First-principles data

r²SCAN-D4//ωB97X-D3(BJ) predicts that the gas-phase dissociative ionization e⁻ + AsMe2(SMe) → AsMe2 + SMe⁺ (rearranged) + 2 e⁻ (remark: not checked against measurements) has a minimum energy thermochemically required for the reaction at 0 K of 10.50 eV. B2GP-PLYP-D3(BJ)//ωB97X-D3(BJ) gives the gas-phase dissociative electron attachment e⁻ + NbF5(thf) → NbF5⁻ + THF (thf: tetrahydrofuran) (remark: not checked against measurements) a minimum energy thermochemically required for the reaction at 0 K of -0.61 eV. CCSD(T)//ωB97X-D3(BJ) gives the gas-phase dissociative electron attachment e⁻ + Si(CH2tBu)Cl3 → SiCl3⁻ + CH2tBu (remark: not checked against measurements) a minimum energy thermochemically required for the reaction at 0 K of 0.99 eV. r²SCAN-D4//ωB97X-D3(BJ) gives the gas-phase ion-pair formation e⁻ + TaCl2(NMe2) → TaCl2⁻ + NMe2⁺ (rearranged) + e⁻ (remark: not checked against measurements; a ground state's spin is unsure) a minimum energy thermochemically required for the reaction at 0 K of 8.70 eV. B2GP-PLYP-D3(BJ)//ωB97X-D3(BJ) predicts that the gas-phase dissociative electron attachment e⁻ + SbCl2(NiPr2) → SbCl(NiPr2) + Cl⁻ (remark: not checked against measurements) has a minimum energy thermochemically required for the reaction at 0 K of -0.01 eV. r²SCAN-D4//ωB97X-D3(BJ) predicts that the gas-phase dissociative ionization e⁻ + CrO2Et2 → CrO2Et⁺ + C2H5 + 2 e⁻ (remark: not checked against measurements) has a minimum energy thermochemically required for the reaction at 0 K of 10.85 eV. r²SCAN-D4//ωB97X-D3(BJ) predicts that the gas-phase dissociative ionization e⁻ + BMe2(hfac) → BMe(hfac)⁺ + CH3 + 2 e⁻ (hfac: hexafluoroacetylacetonato) (remark: not checked against measurements) has a minimum energy thermochemically required for the reaction at 0 K of 9.10 eV. CCSD(T)//ωB97X-D3(BJ) predicts that the gas-phase dissociative electron attachment e⁻ + FeCl2(CO)2 → FeCl(CO)2 + Cl⁻ (remark: not checked against measurements; a ground state's spin is unsure) has a minimum energy thermochemically required for the reaction at 0 K of -0.02 eV. B2GP-PLYP-D3(BJ)//ωB97X-D3(BJ) predicts that the gas-phase ion-pair formation e⁻ + La(NH2)(OiPr)2 → La(OiPr)2⁺ + NH2⁻ + e⁻ (remark: not checked against measurements) has a minimum energy thermochemically required for the reaction at 0 K of 7.85 eV. ωB97M-V//ωB97X-D3(BJ) gives dissociative electron ionization of gas-phase MoCl5(thf) in which the charge goes to the released oxolane, with neutral MoCl5 and 2 outgoing electrons (thf: tetrahydrofuran) (remark: not checked against measurements) a minimum energy thermochemically required for the reaction at 0 K of 10.11 eV. PBE0-D3(BJ)//ωB97X-D3(BJ) gives the gas-phase dissociative electron attachment e⁻ + BMe2(CH2Ph) → BMe2 + CH2Ph⁻ (remark: not checked against measurements) a minimum energy thermochemically required for the reaction at 0 K of 2.93 eV. ωB97M-V//ωB97X-D3(BJ) gives the gas-phase dissociative electron attachment e⁻ + TeCl(OSiMe3) → TeCl + OSiMe3⁻ (remark: not checked against measurements) a minimum energy thermochemically required for the reaction at 0 K of -0.10 eV.